Calculated properties

Task: estimate the rev-vdW-DF2 result for surface-bound Ni(NO) on aluminum-terminated Ni₂Al₃(101̄1) (remark: a ligand is bound by another atom than usual; some starts fell apart, so it may be short-lived).
Answer: shortest bond from adsorbate Ni to surface Al 2.33 Å, shortest bond from adsorbate Ni to surface Ni 2.71 Å, shortest bond from adsorbate N to surface Al 1.88 Å, shortest bond from adsorbate O to surface Al 1.85 Å, Ni-O bond length within the adsorbate 2.00 Å and N-O bond length within the adsorbate 1.56 Å

Q: What does rev-vdW-DF2 give for surface-bound Ni(CO)₄ on aluminum-terminated NiAl(100) (remark: some starts fell apart, so it may be short-lived)?
A: The shortest bond from adsorbate Ni to surface Al is 2.41 Å, the shortest bond from adsorbate C to surface Al is 2.08 Å, the shortest bond from adsorbate O to surface Al is 1.85 Å, the longest Ni-C bond length within the adsorbate is 2.02 Å and the longest C-O bond length within the adsorbate is 1.31 Å.